When a defect pair of O replacing N and Si replacing Al in AlN (aluminium nitride) (charge 0, atom: Al with 1 O at 1.81 Å and 3 N at 1.89 to 1.91 Å, 1.8 Å from the defect) is calculated with HSE06 ΔSCF on r2SCAN geometries (remark: such values missed their lab check, which had only other elements), the EB(Al 2p) − EB(Al 2p, perfect crystal) is 0.21 eV. When a pair of neutral Rh atoms in vacuum (lowest electronic state found, relative to the separated-atom limit) is calculated with scalar-relativistic ωB97M-V (remark: not checked against measurements), the E_int at R = 1.4 Å is 25.77 eV, the E_int at R = 1.5 Å is 14.76 eV, the E_int at R = 1.6 Å is 7.679 eV, the E_int at R = 1.8 Å is 1.015 eV, the E_int at R = 2 Å is -0.877 eV and the E_int at R = 2.2 Å is -1.590 eV. We ran HSE06 ΔSCF on r2SCAN+rVV10 geometries on a C atom (bonded to 3 H and Si; one of 6 alike) of gaseous bis(trimethylsilyl)tellurium (Te(SiMe3)2) (free gas-phase molecule) (remark: its lab check passed, but lacked some of these elements) and found that its binding energy Eb of the carbon 1s level with respect to the vacuum level on a scale anchored to one measured peak is 289.75 eV and its C 1s CLS relative to C coordinated to 4 H in an isolated CH₄ molecule is -1.09 eV. We ran r2SCAN+rVV10 on the etch step (*Ge)2GeCl2 + H(g) → (*Ge)GeHCl2 + *Ge• (H• breaking the Ge-Ge back bond; once the site has reacted with 1 Cl2) on Cl-terminated Ge(100)-(2×1), one Cl per dimer atom (surface area of 1.28 nm² per cell) (remark: includes the strain of a crowded layer; its electronic state is in doubt) and found that its zero-point contribution to the reaction energy, referenced to the separated reactants and taken to the product is 0.20 eV. When one Rh atom on free-standing monolayer 1H-WS2 with two neighbouring S vacancies in the upper face (where it lands from below) is calculated with r2SCAN+rVV10, the Bader effective charge of Rh, positive for electron loss is 0.27 e, the Hirshfeld spin population of Rh, N↑ − N↓ is 0.72 Bohr magnetons, the total magnetic moment is 1 Bohr magnetons, the shortest rhodium–sulfur distance is 2.25 Å and the shortest rhodium–tungsten distance is 2.72 Å. We ran HSE06//r2SCAN+rVV10 on the reaction H(g) → H(surface) on initially bare (111)-oriented bixbyite In₂O₃ after a surface uptake of 20.3 × 10¹⁴ H atoms/cm² (surface area of 1.78 nm² per cell) (remark: not checked against measurements; a rebuilt layer, which a real surface needn't reach; electrons probably enter the slab's conduction band, so it's sensitive to the cell and method) and found that its average reaction energy from zero to this coverage is -2.37 eV. When a Si atom (in Cl3Si; bonded to 3 Cl, and to O of the surface) of reacted SiHCl3 (split into Cl3Si (on O) and H (on Si)) on dehydrated a-SiO₂ surface carrying free OH groups (1.4 per nm²) alongside strained, exposed Si atoms (surface concentration Γ = 0.69 nm⁻²) is calculated with r2SCAN on r2SCAN+rVV10 geometries (remark: one small patch, and a learned potential made the glass; the surface is metastable, as it has a lower form; other products may be lower), the net Bader charge of the silicon atom in the ground state is 3.00 e, the QTAIM charge of Si in the presence of the core hole, including the hole's charge is 2.68 e and the Bader electrons gained by the adsorbate upon core-hole creation (overestimates the charge transfer) is 0.22. When AlI3 adsorbed on Al-terminated Al3Ti(110) is calculated with rev-vdW-DF2 (remark: some starts fell apart, so it may be short-lived), the ΔE_ZPE upon adsorption is 0 eV, the adsorbate net charge from Bader charge analysis is -1.18 e, the ΔΦ upon adsorption (1 adsorbate per 1.4 nm²) is 0.32 eV and the upper end of the adsorbate's harmonic vibrational spectrum is 265 cm-1. When dissociative electron ionisation of an isolated CdH molecule into Cd⁺, neutral H and 2 outgoing electrons is calculated with B2GP-PLYP-D3(BJ)//ωB97X-D3(BJ) (remark: not checked against measurements), the 0 K thermochemical limit for the reaction is 9.46 eV. When CCH₂CH₂C(a) → CCH₂CHC(a) + H(a) on the Ir(211) facet is calculated with rev-vdW-DF2, the C-H separation at the saddle point for the dissociating bond is 1.42 Å, the magnitude of the TS imaginary frequency with the slab atoms held fixed is 641 cm-1, the q_Bader(ads) at the TS is -0.51 e and the ZPE correction to Ea,fwd is -0.14 eV. When gaseous Zr(iPr)Cl2 (name: dichloro(isopropyl)zirconium) is calculated with ωB97M-V//ωB97X-D3(BJ) (remark: not checked against measurements), the AIE is 6.57 eV. We ran HSE06 on r2SCAN geometries on an O atom (bonded to 2 In and 2 Zn; 2.67 Å from the defect) at interstitial H (charge -1; as H on metal; nearest metals Zn at 1.6 Å, Zn at 1.9 Å, In at 2.7 Å, Zn at 2.9 Å and Zn at 2.9 Å) in amorphous In-Zn-O with In:Zn = 1:3 (remark: such values missed their lab check; a learned potential made the glass; usually not the lowest form at this charge; includes a lasting rearrangement of the glass) and found that its ¹⁷O QCC (C_Q) is -2.25 MHz.